First-principles data

## Pa2CdO6 (Immm, no. 71)
DFT-r2SCAN results
2p-projected electron count per O site in the occupied bands: 4.7
occupied O 2p band center relative to the valence band maximum: -2.18 eV

## C10H8AgClN2 (C2/c)
r²SCAN+rVV10 results
1s-projected electron count per H site in the occupied bands: 0.7
occupied H 1s band center relative to the valence band maximum: -6.92 eV
3p-projected electron count per Cl site in the occupied bands: 5.7
occupied Cl 3p band center relative to the valence band maximum: -2.22 eV